Computed values

baddeleyite (zirconium dioxide), titanium–carbon defect pair (Ti<sub>Zr</sub>–C<sub>O</sub>), charge -1, spin 1/2, on the O site with 4 Zr at a mean 2.21 Å, about C1 symmetry, nucleus: Ti with 6 O at 1.91 to 2.42 Å and 1 C at 1.99 Å, part of the defect, 1.99 Å from the atom with the most spin by HSE06 (remark: transition-metal guests' couplings missed their lab check; this charge is never the stable one; much of the isotropic part may be the PAW potential's error; the orbital term is left out, and may be large) -> ⁴⁷Ti principal hyperfine coupling constant (smallest in magnitude) 0.55 MHz, principal value of A(⁴⁷Ti) with the second-largest magnitude 1.92 MHz, principal value of A(⁴⁷Ti) with the largest magnitude 2.55 MHz, core spin-polarisation contribution to the ⁴⁷Ti Fermi contact term -2.28 MHz